Ga5CoU (P4/mmm), biaxial ε∥ = +1.5%, (001) plane
functional: r2SCAN+rVV10+SOC
density of states within about 0.2 eV of the Fermi energy: 0.643 states/eV per atom
strain-induced change in total energy: 5.183 meV atom⁻¹
direction-averaged in-plane stress σip (positive for tension): 3.228 GPa

NpRh2Ge2 (I4/mmm)
functional: AM05
density of states within about 0.2 eV of the Fermi energy: 2.110 states/eV per atom
spin polarization ratio near the Fermi energy: 78.24 %
maximum spin magnetic moment on a single atom: 3.718 μB

YZn2Al (P63/mmc)
functional: r²SCAN
density of states within about 0.2 eV of the Fermi energy: 0.205 states/eV per atom
polycrystalline shear modulus in the Voigt-Reuss-Hill approximation: 46.22 GPa
Young's modulus (Voigt–Reuss–Hill average): 115.7 GPa
elastic stiffness c11: 150.5 GPa
elastic stiffness c12: 60.22 GPa
elastic stiffness c13: 54.12 GPa

PdTiSi2 (P4/mmm), biaxial ε∥ = +1%, (001) plane
functional: r2SCAN+rVV10
density of states within about 0.2 eV of the Fermi energy: 0.449 states/eV per atom
Fermi velocity averaged over the Fermi surface: 4.593 10⁵ m/s

CuBaGe2 (R-3m)
functional: r²SCAN
density of states within about 0.2 eV of the Fermi energy: 0.321 states/eV per atom
Fermi velocity averaged over the Fermi surface: 6.582 10⁵ m/s

Ta3TiB4 (Pmm2), uniaxial [001] strain of -2.4%
functional: PBEsol
density of states within about 0.2 eV of the Fermi energy: 0.248 states/eV per atom
strain-induced change in total energy: 10.79 meV atom⁻¹
stress along the uniaxial loading direction (positive for tension): -13.49 GPa

MoSi (P213)
functional: PBEsol+SOC
density of states within about 0.2 eV of the Fermi energy: 0.683 states/eV per atom

HfZrCo2Zn2 (Amm2), +4.5% shear strain between [010] and [100]
functional: PBEsol
density of states within about 0.2 eV of the Fermi energy: 0.573 states/eV per atom
strain-induced change in total energy: 10.29 meV atom⁻¹
τ_shear: 4.990 GPa

AuLa (Pnma)
functional: r²SCAN
density of states within about 0.2 eV of the Fermi energy: 0.783 states/eV per atom
polycrystalline shear modulus in the Voigt-Reuss-Hill approximation: 18.23 GPa
Young's modulus (Voigt–Reuss–Hill average): 50.44 GPa
Poisson's ratio (Hill): 0.383
isotropic aggregate VP: 3.084 km s⁻¹
vt (polycrystal): 1.342 km s⁻¹

Al3Co4Ge (Pmmm), uniaxial [001] strain of -1%
functional: WC
density of states within about 0.2 eV of the Fermi energy: 0.567 states/eV per atom
spin polarization ratio near the Fermi energy: 41.59 %
maximum spin magnetic moment on a single atom: 0.415 μB
strain-induced change in total energy: 1.031 meV atom⁻¹
stress along the uniaxial loading direction (positive for tension): -2.509 GPa

Ru3Mo2Co (P-6m2)
functional: TASK
density of states within about 0.2 eV of the Fermi energy: 0.854 states/eV per atom
spin polarization ratio near the Fermi energy: -20.33 %
maximum spin magnetic moment on a single atom: 2.036 μB

EuPt (Cmcm)
functional: PBEsol
remark: doubtful: the average over energy may be far from the value at the Fermi level itself, and can even change the other way
density of states within about 0.2 eV of the Fermi energy: 4.206 states/eV per atom

Cr3Si-type PtV3, 4.5 GPa
functional: revTPSS
density of states within about 0.2 eV of the Fermi energy: 1.410 states/eV per atom

AgCu (P4/mmm)
functional: PBEsol+SOC
density of states within about 0.2 eV of the Fermi energy: 0.288 states/eV per atom

SnHgGePAs (Pm)
functional: optB86b-vdW
density of states within about 0.2 eV of the Fermi energy: 0.081 states/eV per atom

Ti2CuSb3 (P-4m2), under +5.4% shear between [100] and [001]
functional: PBEsol
density of states within about 0.2 eV of the Fermi energy: 0.759 states/eV per atom
strain-induced change in total energy: 8.796 meV atom⁻¹
τ_shear: 2.693 GPa

Al2Co4MoTa (P4/mmm), biaxial ε∥ = +0.75%, (001) plane
functional: PBEsol
density of states within about 0.2 eV of the Fermi energy: 0.767 states/eV per atom
spin polarization ratio near the Fermi energy: -19.76 %
maximum spin magnetic moment on a single atom: 1.012 μB
strain-induced change in total energy: 1.046 meV atom⁻¹
direction-averaged in-plane stress σip (positive for tension): 1.887 GPa

Al3NiRu2 (P4/mmm), uniaxial [001] strain of -1.6%
functional: vdW-DF2
density of states within about 0.2 eV of the Fermi energy: 0.553 states/eV per atom

BiPt2BaSb (P21/m)
functional: r²SCAN
remark: doubtful
density of states within about 0.2 eV of the Fermi energy: 0.527 states/eV per atom

GaMnNb (P63/mmc)
functional: r²SCAN
density of states within about 0.2 eV of the Fermi energy: 0.537 states/eV per atom
maximum spin magnetic moment on a single atom: 3.484 μB

D019 Ir3Mo
functional: HSE06
density of states within about 0.2 eV of the Fermi energy: 0.472 states/eV per atom

anti-CdCl2-type diyttrium carbide, biaxial ε∥ = +1.5%, (10-10) plane
functional: PBEsol
density of states within about 0.2 eV of the Fermi energy: 0.925 states/eV per atom
Fermi velocity averaged over the Fermi surface: 2.324 10⁵ m/s
strain-induced change in total energy: 3.627 meV atom⁻¹
direction-averaged in-plane stress σip (positive for tension): 1.759 GPa

V2TaSi6 (C222), biaxial ε∥ = +1.5%, (001) plane
functional: r²SCAN
density of states within about 0.2 eV of the Fermi energy: 0.425 states/eV per atom
strain-induced change in total energy: 7.469 meV atom⁻¹
direction-averaged in-plane stress σip (positive for tension): 5.925 GPa

β′-RuTa, uniaxial [001] strain of +1.5%
functional: r²SCAN
density of states within about 0.2 eV of the Fermi energy: 0.930 states/eV per atom
Fermi velocity averaged over the Fermi surface: 5.193 10⁵ m/s
strain-induced change in total energy: 2.179 meV atom⁻¹
stress along the uniaxial loading direction (positive for tension): 3.008 GPa